Calculated properties

Al4SeS3 (P3m1), neutral Se interstitial, 32-atom cell by PBE+D3(BJ) => largest shift of a host atom 0.889 Å
B2Al3P4As (R3m), neutral P vacancy (site 3 of 4), 40-atom cell by DFT-r2SCAN => largest shift of a host atom 0.291 Å